First-principles data

Crystal & System & Method & Remark & Smallest-magnitude principal value of the ⁶⁷Zn hyperfine tensor [MHz] & Zinc-67 hyperfine interaction along the principal axis of intermediate coupling strength [MHz] & ⁶⁷Zn A-tensor principal value (largest by magnitude) [MHz] \\
\hline
B4 ZnO & substitutional K impurity at the Zn site, charge 0, spin 1/2, about Cs symmetry, nucleus: Zn with 4 O at 1.94 to 2.07 Å, 2.07 Å from the atom with the most spin & HSE06 & the isotropic part lacks core polarization & -8.90 & -13.3 & -14.0 \\